DFT results

At the r²SCAN level, oxygen vacancy in amorphous mixed In–Ti oxide, metal ratio In:Ti = 5:1 (mean over sites) (remark: a learned potential made the glass; probably too shallow; leaves out levels buried in the valence band, so may be too shallow; some of its traps are shallow in r2SCAN, and may ionise in a larger cell) shows a filled Kohn-Sham defect level relative to the conduction band minimum (charge 0) of -0.65 eV.

At the HSE06 level, an O vacancy holding one H in amorphous In-Zn oxide (In:Zn = 1:5) (mean over sites) (remark: a learned potential made the glass; not checked against measurements; leaves out levels buried in the valence band, so may be too shallow; some of its traps are shallow in r2SCAN, and may ionise in a larger cell) shows a filled Kohn-Sham defect level relative to the conduction band minimum (charge -1) of -0.48 eV.

According to HSE06, oxygen vacancy in amorphous mixed In–W oxide, metal ratio In:W = 14:1 (mean over 5 sites with 3 In around the O site) (remark: a learned potential made the glass; probably too shallow; leaves out levels buried in the valence band; some of its traps are shallow in r2SCAN, and may ionise in a larger cell) has a filled Kohn-Sham defect level relative to the conduction band minimum (charge 0) of -0.73 eV.

At the HSE06 (relaxed in HSE06) level, oxygen vacancy in amorphous indium–silicon–zinc oxide (In:Si:Zn atomic ratio 3:1:2) (mean over sites) (remark: a learned potential made the glass; probably too shallow; leaves out levels buried in the valence band, so may be too shallow; some of its traps are shallow in r2SCAN, and may ionise in a larger cell) shows a filled Kohn-Sham defect level relative to the conduction band minimum (charge 0) of -1.34 eV.